r²SCAN+rVV10 predicts that monoclinic K$_{2}$NbBr$_{2}$Cl$_{4}$ [C2/m] has a zz component of the K electric-field-gradient tensor in its principal axis system of 0.45 ×10²¹ V/m², a potassium electric field gradient (EFG) asymmetry parameter of 0.43, an abs(C$_{Q}$) for K of 0.657 MHz, a highest nuclear quadrupole resonance frequency of potassium of 0.338 MHz, a zz component of the Nb electric-field-gradient tensor in its principal axis system of 11.6 ×10²¹ V/m² and a niobium electric field gradient (EFG) asymmetry parameter of 0.52. r²SCAN gives TbFe₂Al₁₀ [No. 63] a zz component of the Fe electric-field-gradient tensor in its principal axis system of 0.90 ×10²¹ V/m² and an iron electric field gradient (EFG) asymmetry parameter of 0.47. r²SCAN gives cubic Sr$_{3}$N$_{2}$ [Ia$\bar{3}$] a zz component of the Sr electric-field-gradient tensor in its principal axis system of -7.90 ×10²¹ V/m², a strontium electric field gradient (EFG) asymmetry parameter of 0.97, an abs(C$_{Q}$) for Sr of 58.2 MHz and a highest nuclear quadrupole resonance frequency of strontium of 8.92 MHz. r²SCAN predicts that AgSn5As4 [I4/mmm] has a zz component of the Ag electric-field-gradient tensor in its principal axis system of 2.92 ×10²¹ V/m² and a silver electric field gradient (EFG) asymmetry parameter of 0.00. r²SCAN gives tetragonal HfZrPt$_{2}$Cu$_{2}$In$_{2}$ [P$\bar{4}$m2] a zz component of the Hf electric-field-gradient tensor in its principal axis system of 1.19 ×10²¹ V/m², a hafnium electric field gradient (EFG) asymmetry parameter of 0.00, an abs(C$_{Q}$) for Hf of 97.2 MHz, a highest nuclear quadrupole resonance frequency of hafnium of 20.8 MHz, a zz component of the Zr electric-field-gradient tensor in its principal axis system of -0.46 ×10²¹ V/m² and a zirconium electric field gradient (EFG) asymmetry parameter of 0.00. r²SCAN+rVV10 predicts that SnCl4·3H2O [P21/c] has a zz component of the Sn electric-field-gradient tensor in its principal axis system of -8.64 ×10²¹ V/m² and a tin electric field gradient (EFG) asymmetry parameter of 0.26. r²SCAN predicts that rhombohedral Mg$_{4}$Pd$_{3}$Ag [R$\bar{3}$m] has a zz component of the Ag electric-field-gradient tensor in its principal axis system of 0.51 ×10²¹ V/m² and a silver electric field gradient (EFG) asymmetry parameter of 0.00. r²SCAN predicts that Rb3K(SeO3)2 [P-3m1] has a zz component of the O electric-field-gradient tensor in its principal axis system of 13.5 ×10²¹ V/m², an oxygen electric field gradient (EFG) asymmetry parameter of 0.10, an abs(C$_{Q}$) for O of 8.33 MHz and a highest nuclear quadrupole resonance frequency of oxygen of 2.49 MHz.